DFT results

K2Ba6CuTa3Nb6O30 (space group P2/m) was studied in r2SCAN, where its ρ equals 5.76 g/cm^3, its energy relative to the most stable decomposition products equals 33 meV per atom and its cohesive energy equals 6.47 eV/atom. Within r2SCAN, In3Pt5 (space group Pbam) is found to have a ρ of 16.21 g/cm^3, a cohesive energy of 4.95 eV/atom and a DOS(EF) of 0.342 per eV per atom. Within r2SCAN+rVV10, Cu2MgSiTe3S (space group Cm) is found to have a ρ of 4.97 g/cm^3, an energy relative to the most stable decomposition products of 88 meV per atom and a cohesive energy of 3.59 eV/atom. Al3In2La3O12 (space group Ia-3d) was studied in r2SCAN, where its ρ equals 5.79 g/cm^3 and its cohesive energy equals 6.21 eV/atom. Within r2SCAN+rVV10, AuIn2PdRh (space group Cmmm) is found to have a ρ of 12.51 g/cm^3, a cohesive energy of 4.28 eV/atom and a DOS(EF) of 0.382 per eV per atom. Within r2SCAN, HfMoNa2O6 (space group P-31c) is found to have a ρ of 5.24 g/cm^3, an energy relative to the most stable decomposition products of 160 meV per atom and a cohesive energy of 5.67 eV/atom. Within r2SCAN+rVV10, In2RbTe4 (space group Cmce) is found to have a ρ of 5.27 g/cm^3, an energy relative to the most stable decomposition products of 47 meV per atom and a cohesive energy of 2.92 eV/atom. Within r2SCAN, Ba7CaO8 (space group Fm-3m) is found to have a ρ of 5.75 g/cm^3, an energy relative to the most stable decomposition products of 56 meV per atom and a cohesive energy of 5.20 eV/atom. Within r2SCAN+rVV10, Ac3AuSe7Si (space group P63) is found to have a ρ of 7.32 g/cm^3, an energy relative to the most stable decomposition products of -43 meV per atom and a cohesive energy of 4.96 eV/atom. InPdSn (space group Cmce) was studied in r2SCAN, where its ρ equals 8.86 g/cm^3, its energy relative to the most stable decomposition products equals 21 meV per atom, its cohesive energy equals 3.65 eV/atom and its DOS(EF) equals 0.40 per eV per atom. AlMnTi (space group P3m1) was studied in r2SCAN, where its ρ equals 4.73 g/cm^3, its energy relative to the most stable decomposition products equals 45 meV per atom, its cohesive energy equals 4.15 eV/atom and its DOS(EF) equals 0.27 per eV per atom. ZrCu2P2 (space group Pnma) was studied in r2SCAN, where its ρ equals 6.14 g/cm^3, its energy relative to the most stable decomposition products equals 158 meV per atom, its cohesive energy equals 4.67 eV/atom and its DOS(EF) equals 0.09 per eV per atom. K2Nb3S6 (space group P63/mcm) was studied in r2SCAN, where its ρ equals 3.83 g/cm^3, its energy relative to the most stable decomposition products equals -15 meV per atom, its cohesive energy equals 4.97 eV/atom and its DOS(EF) equals 0.30 per eV per atom. GaNi16Si31 (space group R3m) was studied in r2SCAN, where its ρ equals 4.99 g/cm^3, its energy relative to the most stable decomposition products equals 63 meV per atom, its cohesive energy equals 4.92 eV/atom and its DOS(EF) equals 0.25 per eV per atom. Within r2SCAN, Zn2Ga2S5 (space group P21) is found to have a ρ of 3.82 g/cm^3, an energy relative to the most stable decomposition products of 13 meV per atom and a cohesive energy of 3.50 eV/atom. Within r2SCANh, B37N35 (space group Pm) is found to have a ρ of 2.19 g/cm^3 and an energy relative to the most stable decomposition products of 63 meV per atom. Within r2SCAN, IrNbO48Sr6Ti4V12 (space group P1) is found to have a ρ of 3.82 g/cm^3, an energy relative to the most stable decomposition products of 3 meV per atom and a cohesive energy of 6.10 eV/atom. Within r2SCAN, Ta13InS2 (space group P4/mmm) is found to have a ρ of 14.12 g/cm^3, an energy relative to the most stable decomposition products of 51 meV per atom, a cohesive energy of 7.21 eV/atom and a DOS(EF) of 0.91 per eV per atom. Within r2SCAN, Ni3Sb3Ti2 (space group Imm2) is found to have a ρ of 7.07 g/cm^3, an energy relative to the most stable decomposition products of 51 meV per atom, a cohesive energy of 4.40 eV/atom and a DOS(EF) of 0.46 per eV per atom. Cd2Ni2Ti5 (space group I4/mmm) was studied in r2SCAN, where its ρ equals 6.63 g/cm^3, its cohesive energy equals 4.07 eV/atom and its DOS(EF) equals 0.625 per eV per atom. Within r2SCAN+rVV10, NiP20Si10W5 (space group Cmc21) is found to have a ρ of 4.80 g/cm^3, an energy relative to the most stable decomposition products of 32 meV per atom and a cohesive energy of 4.89 eV/atom. Within r2SCAN, YCoGe (space group P4/nmm) (no spin) is found to have a ρ of 6.78 g/cm^3, a cohesive energy of 4.85 eV/atom and a DOS(EF) of 0.711 per eV per atom. Al3B20Hf7 (space group P6/mmm) was studied in r2SCAN, where its ρ equals 9.02 g/cm^3, its energy relative to the most stable decomposition products equals 57 meV per atom, its cohesive energy equals 6.68 eV/atom and its DOS(EF) equals 0.13 per eV per atom. Within r2SCAN, Al4B4BaO14Pb (space group R-3) is found to have a ρ of 3.43 g/cm^3, an energy relative to the most stable decomposition products of 38 meV per atom and a cohesive energy of 6.35 eV/atom.